DFT results

[RPBE on rescaled r2SCAN geometries] Ta₅N₆ in P6₃/mcm, F interstitial, F₂ partial pressure of 1 bar, provided no compound precipitates (remark: not checked against measurements; the real crystal is probably full of vacancies, unlike this ideal one): log10 of the solubility in F atoms per host atom (100 °C) = -10.6, log10 of the solubility in F atoms per host atom (400 °C) = -8.0, log10 of the solubility in F atoms per host atom (800 °C) = -6.7